DFT results

Meep, on r²SCAN run on orthorhombic LaY2Pd (No. 62) finished: extinction ratio of the wire-grid polariser at a wavelength of 193 nm = 7.9 dB, transmission of the wire grid at 193 nm = 21 %
Meep, on r²SCAN+U with the gap of HSE06 run on tetragonal La2Cu2MgO6 (No. 139) finished: extinction ratio of the wire-grid polariser at a wavelength of 193 nm = 10.6 dB, transmission of the wire grid at 193 nm = 49 %
Meep, on r²SCAN+rVV10 run on cubic BiNiSe (No. 216) finished: extinction ratio of the wire-grid polariser at a wavelength of 193 nm = 13.1 dB, transmission of the wire grid at 193 nm = 26 %
Meep, on r²SCAN run on orthorhombic La2Y2As3S (No. 65) finished: extinction ratio of the wire-grid polariser at a wavelength of 193 nm = 25.5 dB, transmission of the wire grid at 193 nm = 29 %
Meep, on r²SCAN+rVV10 run on Sc3SbTe3 (I4132) finished: extinction ratio of the wire-grid polariser at a wavelength of 193 nm = 20.1 dB, transmission of the wire grid at 193 nm = 27 %
Meep, on r²SCAN+rVV10 run on rhombohedral NaSb2Te4 (No. 166) finished: extinction ratio of the wire-grid polariser at a wavelength of 193 nm = 4.5 dB, transmission of the wire grid at 193 nm = 17 %
Meep, on r²SCAN run on orthorhombic Ca3La3Au4 (No. 38) finished: extinction ratio of the wire-grid polariser at a wavelength of 193 nm = 16.5 dB, transmission of the wire grid at 193 nm = 28 %
Meep, on r²SCAN run on tetragonal ScCu2Si2 (No. 139) finished: extinction ratio of the wire-grid polariser at a wavelength of 193 nm = 19.3 dB, transmission of the wire grid at 193 nm = 32 %
Meep, on r²SCAN+rVV10 with the gap of HSE06 run on cubic ordered Ga0.75Al0.25P (No. 215) finished: extinction ratio of the wire-grid polariser at a wavelength of 193 nm = 24.3 dB, transmission of the wire grid at 193 nm = 38 %
Meep, on r²SCAN with the gap of HSE06 run on orthorhombic Gd3GaO6 (No. 36) finished: extinction ratio of the wire-grid polariser at a wavelength of 193 nm = 11.2 dB, transmission of the wire grid at 193 nm = 43 %
Meep, on r²SCAN run on hexagonal DyCuGe (No. 186) finished: extinction ratio of the wire-grid polariser at a wavelength of 193 nm = 18.5 dB, transmission of the wire grid at 193 nm = 30 %